Simulation summary

[MS2] RhAl₃ (P4/nmm, #129): mean density of states in a window of roughly ±0.2 eV centred on E_F = 0.416 states/eV per atom
[WC] Ca₃Se₂Te (P3̄m1, #164), at 1 GPa: calculated E_gap = 1.44 eV